{"compound": "K3MnCrO8", "space_group": "R3m, #160", "system": "(01-15) surface plane, no spin", "method": "r2SCAN meta-GGA", "surface energy per unit area [J m⁻²]": 0.28}
{"compound": "SrIn3", "space_group": "P63/mmc, #194", "system": "(10-11) surface plane", "method": "r2SCAN+rVV10", "surface energy per unit area [J m⁻²]": 0.73}
{"compound": "weberite Sr2Sb2O7", "system": "(121) surface plane", "method": "r2SCAN meta-GGA", "remark": "may be polar", "surface energy per unit area [J m⁻²]": 1.59}
{"compound": "CaTaRh2", "space_group": "P4/mmm, #123", "system": "(001) surface plane", "method": "r2SCAN meta-GGA", "surface energy per unit area [J m⁻²]": 0.89}